Computed values

Task: estimate the r2SCAN+D3(BJ) result for Rh3Ag (Cmmm, orthorhombic).
Answer: formation energy 0.2 eV per atom

Task: estimate the DFT-PBEsol result for RuCo8 (I4/mmm, tetragonal).
Answer: formation energy 0.1 eV per atom

Task: estimate the DFT-r2SCAN result for HHgOF (Pnma).
Answer: formation energy -1.1 eV per atom

Task: estimate the AM05 result for MgZn3S3Se (R3m, rhombohedral).
Answer: formation energy -0.9 eV per atom

Task: estimate the DFT-HSE06 result for In2Ga3N3Sb2 (R3m, rhombohedral).
Answer: formation energy 0.0 eV per atom

Q: What does DFT (LDA) give for Li7Sb (P-6m2, hexagonal)?
A: The formation energy is -0.3 eV per atom.

Q: What does r2SCAN+D4 give for In2S2Se (I41md, tetragonal) (remark: doubtful: it includes the strain energy of another functional's geometry)?
A: The formation energy is -0.7 eV per atom.

Q: What does DFT-r2SCAN give for SnHfO3 (Pm-3m)?
A: The formation energy is -2.5 eV per atom.

Task: estimate the SevenNet-0 (machine-learned potential) result for Ba2ZnTeO6 (Fm-3m, cubic).
Answer: formation energy -2.0 eV per atom

Q: What does DFT (LDA) give for MgHfCoGa (F-43m)?
A: The formation energy is -0.3 eV per atom.

Task: estimate the MACE-MPA-0 (machine-learned potential) result for LaAgIn3 (I4mm).
Answer: formation energy -0.4 eV per atom

Q: What does DFT-r2SCAN give for Mg2CdZnTe4 (R3m, rhombohedral)?
A: The formation energy is -0.6 eV per atom.

Task: estimate the DFT-PBEsol result for Co5Al4Pb (P4/mmm, tetragonal).
Answer: formation energy -0.3 eV per atom

Q: What does PET-OMat-S (machine-learned potential) give for CdHg4Zn3S8 (R3m, rhombohedral)?
A: The formation energy is -0.4 eV per atom.

Task: estimate the PET-MAD-S 1.6 (machine-learned potential) result for CaAlSiN3 (P21, monoclinic).
Answer: formation energy -1.6 eV per atom

Q: What does DFT-r2SCAN give for NbPt3 (I4/mmm, tetragonal)?
A: The formation energy is -0.7 eV per atom.

Q: What does DFT-r2SCAN give for GeSi9 (Imm2)?
A: The formation energy is 0.0 eV per atom.

Q: What does DFT-PBEsol give for Ca4GaP (P4/mmm, tetragonal)?
A: The formation energy is -0.6 eV per atom.

Q: What does DFT-HSE06 give for Si6C3Sn2Ge (Fmm2, orthorhombic)?
A: The formation energy is 0.4 eV per atom.

Q: What does r2SCAN+SOC give for Pb4CdSTe4 (R-3m) (remark: doubtful: it includes the strain energy of another functional's geometry)?
A: The formation energy is -0.4 eV per atom.

Q: What does BEEF-vdW give for Sc2GaAlN4 (P4/mmm, tetragonal)?
A: The formation energy is -1.1 eV per atom.

Task: estimate the SCAN result for Sr2AuAs (Fm-3m, cubic) (remark: doubtful: it includes the strain energy of another functional's geometry).
Answer: formation energy -1.1 eV per atom

Task: estimate the SCAN result for Ba6S5Te (C2/m) (remark: doubtful: it includes the strain energy of another functional's geometry).
Answer: formation energy -2.3 eV per atom

Q: What does DFT-HSE06 give for CsBi2F7 (Cmmm, orthorhombic)?
A: The formation energy is -2.6 eV per atom.